When rhombohedral InScZnO4 [R3m, No. 160] is calculated with MACE-MPA-0+D3(BJ) (machine-learned potential), the elastic constant C44 is 47.02 GPa, the Poisson's ratio (Hill average) is 0.342, the longitudinal speed of sound in a polycrystal is 6.182 km/s, the transverse speed of sound in a polycrystal is 3.029 km/s and the elastic Debye temperature is 432.6 K.
When tetragonal Mg4Pt3In [P4/mmm, No. 123] is calculated with PET-OMat-S (machine-learned potential), the elastic constant C44 is 55.16 GPa, the Poisson's ratio (Hill average) is 0.313, the longitudinal speed of sound in a polycrystal is 3.963 km/s, the transverse speed of sound in a polycrystal is 2.070 km/s and the elastic Debye temperature is 266.8 K.
We ran MACE-MPA-0 (machine-learned potential) on tetragonal Ir2CoAl4 [P4/mmm, No. 123] and found that its elastic constant C44 is 92.77 GPa, its Poisson's ratio (Hill average) is 0.298, its longitudinal speed of sound in a polycrystal is 5.611 km/s, its transverse speed of sound in a polycrystal is 3.008 km/s and its elastic Debye temperature is 409.4 K.
We ran PBEsol on trigonal Fe3CoPdCu [P3m1, No. 156] and found that its elastic constant C44 is 58.73 GPa, its Poisson's ratio (Hill average) is 0.343, its longitudinal speed of sound in a polycrystal is 5.590 km/s, its transverse speed of sound in a polycrystal is 2.731 km/s and its elastic Debye temperature is 401.0 K.
We ran PET-OMAD-S (machine-learned potential) on rhombohedral PtAgSn6 [R-3, No. 148] and found that its elastic constant C44 is 11.16 GPa, its Poisson's ratio (Hill average) is 0.419, its longitudinal speed of sound in a polycrystal is 2.969 km/s, its transverse speed of sound in a polycrystal is 1.107 km/s and its elastic Debye temperature is 128.9 K.
When rhombohedral Co5Cu3 [R-3m, No. 166] is calculated with SevenNet-0 (machine-learned potential), the elastic constant C44 is 40.80 GPa, the Poisson's ratio (Hill average) is 0.354, the longitudinal speed of sound in a polycrystal is 5.044 km/s, the transverse speed of sound in a polycrystal is 2.396 km/s and the elastic Debye temperature is 356.7 K.
When trigonal TaNb2CN2 [P3m1, No. 156] is calculated with PET-OMat-S (machine-learned potential), the elastic constant C44 is 167.6 GPa, the Poisson's ratio (Hill average) is 0.242, the longitudinal speed of sound in a polycrystal is 7.472 km/s, the transverse speed of sound in a polycrystal is 4.360 km/s and the elastic Debye temperature is 642.4 K.
When rhombohedral RbAuF6 [R-3, No. 148] is calculated with SevenNet-0 (machine-learned potential), the elastic constant C44 is 3.94 GPa, the Poisson's ratio (Hill average) is 0.300, the longitudinal speed of sound in a polycrystal is 2.034 km/s, the transverse speed of sound in a polycrystal is 1.087 km/s and the elastic Debye temperature is 138.5 K.
When trigonal RbInBiH [P3m1, No. 156] is calculated with rev-vdW-DF2, the elastic constant C44 is 12.84 GPa, the Poisson's ratio (Hill average) is 0.249, the longitudinal speed of sound in a polycrystal is 2.510 km/s, the transverse speed of sound in a polycrystal is 1.452 km/s and the elastic Debye temperature is 152.9 K.
When rhombohedral HfNF [R-3m, No. 166] is calculated with SevenNet-0 (machine-learned potential), the elastic constant C44 is 84.73 GPa, the Poisson's ratio (Hill average) is 0.353, the longitudinal speed of sound in a polycrystal is 5.155 km/s, the transverse speed of sound in a polycrystal is 2.460 km/s and the elastic Debye temperature is 364.0 K.
When tetragonal CuIn2BiSe2 [I-4m2, No. 119] is calculated with PBEsol, the elastic constant C44 is 17.36 GPa, the Poisson's ratio (Hill average) is 0.366, the longitudinal speed of sound in a polycrystal is 3.285 km/s, the transverse speed of sound in a polycrystal is 1.509 km/s and the elastic Debye temperature is 166.2 K.
We ran PET-OMat-S (machine-learned potential) on Mn2FeGaN [P4/mmm] (remark: doubtful: it relaxed to a cell whose proportions differ from the given one's by over 8%) and found that its elastic constant C44 is 64.45 GPa, its Poisson's ratio (Hill average) is 0.257, its longitudinal speed of sound in a polycrystal is 5.129 km/s, its transverse speed of sound in a polycrystal is 2.935 km/s and its elastic Debye temperature is 439.0 K.
We ran PET-OMAD-S (machine-learned potential) on tetragonal Pd6CdSb [P4/mmm, No. 123] and found that its elastic constant C44 is 67.36 GPa, its Poisson's ratio (Hill average) is 0.358, its longitudinal speed of sound in a polycrystal is 4.446 km/s, its transverse speed of sound in a polycrystal is 2.089 km/s and its elastic Debye temperature is 280.1 K.
We ran PET-OMAD-S (machine-learned potential) on rhombohedral Sn3Ge6C [R3m, No. 160] and found that its elastic constant C44 is 23.79 GPa, its Poisson's ratio (Hill average) is 0.336, its longitudinal speed of sound in a polycrystal is 3.870 km/s, its transverse speed of sound in a polycrystal is 1.925 km/s and its elastic Debye temperature is 223.8 K.
When rhombohedral Fr4MgP2 [R-3m, No. 166] is calculated with PET-MAD-S 1.6 (machine-learned potential), the elastic constant C44 is 4.93 GPa, the Poisson's ratio (Hill average) is 0.353, the longitudinal speed of sound in a polycrystal is 2.096 km/s, the transverse speed of sound in a polycrystal is 1.000 km/s and the elastic Debye temperature is 92.87 K.
We ran PET-OMat-S (machine-learned potential) on Au5AgSb [P4/mmm] and found that its elastic constant C44 is 20.16 GPa, its Poisson's ratio (Hill average) is 0.427, its longitudinal speed of sound in a polycrystal is 2.841 km/s, its transverse speed of sound in a polycrystal is 1.013 km/s and its elastic Debye temperature is 125.8 K.
We ran SevenNet-l3i5 (machine-learned potential) on tetragonal BaAgTeF [P4/nmm, No. 129] (constrained to the EuAgTeF lattice) and found that its elastic constant C44 is 27.25 GPa, its Poisson's ratio (Hill average) is 0.360, its longitudinal speed of sound in a polycrystal is 3.672 km/s, its transverse speed of sound in a polycrystal is 1.716 km/s and its elastic Debye temperature is 203.1 K.
We ran PET-OMat-S (machine-learned potential) on hexagonal CaSe (calcium selenide) [P63/mmc, No. 194] and found that its elastic constant C44 is 29.85 GPa, its Poisson's ratio (Hill average) is 0.235, its longitudinal speed of sound in a polycrystal is 4.823 km/s, its transverse speed of sound in a polycrystal is 2.838 km/s and its elastic Debye temperature is 312.5 K.
When trigonal WHfSi3C5 [P3m1, No. 156] is calculated with PET-OMat-S (machine-learned potential), the elastic constant C44 is 50.51 GPa, the Poisson's ratio (Hill average) is 0.306, the longitudinal speed of sound in a polycrystal is 6.505 km/s, the transverse speed of sound in a polycrystal is 3.437 km/s and the elastic Debye temperature is 498.1 K.
When rhombohedral NaLi5S6 [R32, No. 155] is calculated with SevenNet-0 (machine-learned potential), the elastic constant C44 is 4.89 GPa and the Poisson's ratio (Hill average) is 0.315.
We ran PET-OMat-S (machine-learned potential) on trigonal CGe14Si [P3m1, No. 156] and found that its elastic constant C44 is 38.38 GPa, its Poisson's ratio (Hill average) is 0.218, its Vickers hardness (empirical estimate) is 6.479 GPa, its longitudinal speed of sound in a polycrystal is 4.904 km/s, its transverse speed of sound in a polycrystal is 2.946 km/s and its elastic Debye temperature is 345.2 K.
When RbK4CuBi2 [R-3m] is calculated with PET-MAD-S 1.6 (machine-learned potential), the elastic constant C44 is 2.17 GPa and the Poisson's ratio (Hill average) is 0.356.
When Ag2CuIn [P4/mmm] is calculated with MACE-MPA-0 (machine-learned potential), the elastic constant C44 is 27.43 GPa, the Poisson's ratio (Hill average) is 0.375, the longitudinal speed of sound in a polycrystal is 3.418 km/s, the transverse speed of sound in a polycrystal is 1.527 km/s and the elastic Debye temperature is 197.6 K.
When tetragonal BaMgSbH [P4/nmm, No. 129] is calculated with SevenNet-0 (machine-learned potential), the elastic constant C44 is 21.07 GPa, the Poisson's ratio (Hill average) is 0.289, the longitudinal speed of sound in a polycrystal is 3.333 km/s, the transverse speed of sound in a polycrystal is 1.814 km/s and the elastic Debye temperature is 202.6 K.
We ran MACE-MPA-0 (machine-learned potential) on trigonal Cd2ZnS3 [P3m1, No. 156] and found that its elastic constant C44 is 13.73 GPa, its Poisson's ratio (Hill average) is 0.355, its longitudinal speed of sound in a polycrystal is 4.187 km/s, its transverse speed of sound in a polycrystal is 1.985 km/s and its elastic Debye temperature is 229.9 K.
We ran SevenNet-l3i5 (machine-learned potential) on trigonal Ru3PtNi2 [P3m1, No. 156] and found that its elastic constant C44 is 56.63 GPa, its Poisson's ratio (Hill average) is 0.365, its longitudinal speed of sound in a polycrystal is 5.194 km/s, its transverse speed of sound in a polycrystal is 2.393 km/s and its elastic Debye temperature is 336.7 K.
We ran PET-OMat-S (machine-learned potential) on In5AlN4P2 [P3m1] and found that its elastic constant C44 is 29.15 GPa, its Poisson's ratio (Hill average) is 0.342, its Vickers hardness (empirical estimate) is 4.853 GPa, its longitudinal speed of sound in a polycrystal is 4.937 km/s, its transverse speed of sound in a polycrystal is 2.420 km/s and its elastic Debye temperature is 308.0 K.
We ran MACE-MPA-0 (machine-learned potential) on Co2PdPt4 [I4mm] and found that its elastic constant C44 is 95.33 GPa, its Poisson's ratio (Hill average) is 0.342, its longitudinal speed of sound in a polycrystal is 4.576 km/s, its transverse speed of sound in a polycrystal is 2.244 km/s and its elastic Debye temperature is 308.1 K.
We ran PET-OMat-S (machine-learned potential) on rhombohedral SmInTe2 [R-3m, No. 166] and found that its elastic constant C44 is 25.08 GPa, its Poisson's ratio (Hill average) is 0.225, its longitudinal speed of sound in a polycrystal is 2.935 km/s, its transverse speed of sound in a polycrystal is 1.749 km/s and its elastic Debye temperature is 175.6 K.
We ran PET-OMat-S (machine-learned potential) on rhombohedral TiRhCoPb [R3m, No. 160] and found that its elastic constant C44 is 34.67 GPa, its highest zone-centre vibration of the computed cell is 227.2 cm⁻¹, its Poisson's ratio (Hill average) is 0.377, its longitudinal speed of sound in a polycrystal is 4.275 km/s, its transverse speed of sound in a polycrystal is 1.901 km/s and its elastic Debye temperature is 253.4 K.
When hexagonal Ti4AlC2Se [P-6m2, No. 187] is calculated with PET-MAD-S 1.6 (machine-learned potential), the elastic constant C44 is 131.2 GPa, the Poisson's ratio (Hill average) is 0.175, the longitudinal speed of sound in a polycrystal is 7.722 km/s, the transverse speed of sound in a polycrystal is 4.847 km/s and the elastic Debye temperature is 664.1 K.
We ran MACE-MPA-0 (machine-learned potential) on W3CrMn8 [P3m1] and found that its elastic constant C44 is 88.44 GPa, its Poisson's ratio (Hill average) is 0.313, its longitudinal speed of sound in a polycrystal is 5.360 km/s, its transverse speed of sound in a polycrystal is 2.795 km/s and its elastic Debye temperature is 402.6 K.